First-principles data

elementary step MoI<sub>4</sub>* + SiCl<sub>3</sub>* → MoI<sub>3</sub>* + SiCl<sub>3</sub>I* on Si-terminated Mo<sub>3</sub>Si(110); r2SCAN+rVV10//rev-vdW-DF2 (remark: this method puts whole depositions too far uphill; an adsorbed state has a lower form, perhaps behind a barrier); reaction energy for separately adsorbed reactants and products: 0.46 eV
4H-SiC substrate with its polar faces covered by nitrided SiO<sub>2</sub>, Si atom (bonded to 1 H at 1.74 Å and 4 C at 1.90 to 2.00 Å; bonded to the added H; 3.1 Å into the 4H-SiC from the interface at the Si face (0001) of 4H-SiC) at interstitial H (charge -1; 2.5 Å into the 4H-SiC from the interface at the Si face (0001) of 4H-SiC) in a stack; r2SCAN ΔSCF on HSE06 geometries (remark: atoms' shifts narrowly missed their lab check; one small model of the interface; the frozen core made Si's shifts 12% too large in test molecules); Si 2p chemical shift relative to the same atom in the absence of the defect: -0.60 eV
AlN(0001) with 0.75 ML NH<sub>2</sub> + 0.25 ML NH<sub>3</sub> on the surface Al atoms, reaction N-H* + Ru(tmm)(CO)3 → N-Ru(CO)3(tmm·H)* (with one of the surface's NH2 pulled off it and onto the Ru in the product's settled form, so that the unit has no bond to the surface; Ru(tmm)(CO)3 = tricarbonyl(trimethylenemethane)ruthenium), in-plane cell area 1.00 nm²; optB88-vdW//r2SCAN+rVV10 (remark: not checked against measurements; a product has no bond to the surface, and might desorb; other bonds change too; the polar slab has an unscreened field); ΔE<sub>rxn</sub> (separated reactants → adsorbed products, surface annealed): 1.16 eV
gaseous TaBr, name: tantalum monobromide; ωB97M-V//ωB97X-D3(BJ) (remark: not checked against measurements; a ground state's spin is unsure); EA_adiab: 1.28 eV
a-In–Ga–Zn–O with cation ratio In:Ga:Zn = 2:1:2, In atom (neighbours O at 2.04, 2.04, 2.13, 2.15 and 2.59 Å; nearest metal In at 3.12 Å; 3.61 Å from the defect) at an O vacancy holding one H (charge 0; as H on metal; the missing O was bonded to 2 In and 1 Zn; nearest metals Zn at 1.8 Å, In at 2.1 Å, In at 2.4 Å, Zn at 2.9 Å and Ga at 3.6 Å); LAK on r2SCAN geometries (remark: a learned potential made the glass; this form is never the stable one in HSE06); l = 0 component of the spin population in the atom's PAW augmentation sphere: -0.001 electrons; p component of the local spin magnetization in the PAW sphere: 0.000 electrons; d-orbital spin population in the atom's PAW sphere: 0.000 electrons
H<sub>3</sub>PO<sub>4</sub>-promoted cleavage of the Si–F bond by H2O in aqueous Si(OSiH<sub>3</sub>)<sub>3</sub>–F (a model cluster for fluorinated SiO<sub>2</sub>), explicit solvation by 3 further H2O, 1 mol dm⁻³ etchant, by an associative mechanism; ωB97M-V/C-PCM//B3LYP-D4 (remark: this method missed its lab check); Δ‡G at 25 °C (greatest increase from the reactants or any preceding local minimum): 81.8 kJ mol⁻¹; log10(k<sub>Eyring</sub>/s⁻¹) per bond at 25 °C with 1 mol/L etchant: -1.5
Rh_4 on clean TiN(100), unreacted with the surface; DFT (PBEsol) (remark: the same calculation in r2SCAN+rVV10 missed its lab check); energy of the heaped or upright form less the flat-lying form: -0.15 eV
single Pt adatom on free-standing pristine graphene under 2% biaxial tensile strain; HSE06+rVV10 on r2SCAN+rVV10 geometries (remark: the same calculation in r2SCAN+rVV10 missed its lab check); binding energy at the global-minimum site with respect to the free atom, positive if bound: 1.75 eV; energy at the top of the pass-through barrier, relative to the atom far from the sheet: 7.60 eV